## CrRu2 [C2/m], +2.4% biaxial strain in the (001) plane
r2SCAN meta-GGA results
remark: doubtful
energy difference ΔE with respect to the unstrained lattice: 23.50 meV atom⁻¹

## In3Ga4Sb3As4 [R3m], -2% isotropic strain within the (10-10) plane
PET-MAD-S 1.6 (machine-learned potential) results
energy difference ΔE with respect to the unstrained lattice: 7.804 meV atom⁻¹
average in-plane stress (tensile positive): -2.246 GPa

## InGaPSb [R3m], -3% [11-20] uniaxial strain
SevenNet-l3i5+D3(BJ) (machine-learned potential) results
energy difference ΔE with respect to the unstrained lattice: 3.878 meV atom⁻¹
σ_uniaxial (tensile > 0): -1.508 GPa

## NbNiSi3 [Cmmm], uniaxial ε_[001] = +1.6%, ε_⊥ = 0
SevenNet-l3i5 (machine-learned potential) results
energy difference ΔE with respect to the unstrained lattice: 2.231 meV atom⁻¹
σ_uniaxial (tensile > 0): 3.096 GPa

## BaPbAu2As2 [P-3m1], +1.6% isotropic strain within the (11-20) plane
PET-OMAD-S (machine-learned potential) results
energy difference ΔE with respect to the unstrained lattice: 3.584 meV atom⁻¹
average in-plane stress (tensile positive): 1.424 GPa

## YTi2N3 [I4/mmm], +1% isotropic strain within the (001) plane
PET-OMat-S (machine-learned potential) results
energy difference ΔE with respect to the unstrained lattice: 3.090 meV atom⁻¹
average in-plane stress (tensile positive): 4.243 GPa

## LaNi2Ge [Cmcm], +0.8% isotropic strain within the (001) plane
CHGNet 0.3.0 (machine-learned potential) results
energy difference ΔE with respect to the unstrained lattice: 0.525 meV atom⁻¹
average in-plane stress (tensile positive): 0.580 GPa

## MnCoPtAl [F-43m], (110) plane strained biaxially by +1%, remaining dimensions unchanged
SevenNet-l3i5 (machine-learned potential) results
energy difference ΔE with respect to the unstrained lattice: 3.020 meV atom⁻¹
average in-plane stress (tensile positive): 3.530 GPa

## La2Ni2Au [Cmmm], -2.4% isotropic strain within the (001) plane
MACE-MPA-0 (machine-learned potential) results
energy difference ΔE with respect to the unstrained lattice: 8.194 meV atom⁻¹
average in-plane stress (tensile positive): -2.553 GPa

## In2Si2O7 [Fd-3m], +3.6% [001]/[110] shear strain
DFT (PBEsol) results
energy difference ΔE with respect to the unstrained lattice: 3.227 meV atom⁻¹
shear component of the stress tensor: 2.995 GPa

## beta-HgS [F-43m], +3.6% uniaxial strain along [110], other dimensions held
Stillinger-Weber (force field) results
energy difference ΔE with respect to the unstrained lattice: 10.19 meV atom⁻¹
σ_uniaxial (tensile > 0): 3.545 GPa

## Co5CuTi6 [Cmmm], (100) plane strained biaxially by +2%, remaining dimensions unchanged
MACE-MPA-0 (machine-learned potential) results
energy difference ΔE with respect to the unstrained lattice: 10.81 meV atom⁻¹
average in-plane stress (tensile positive): 6.152 GPa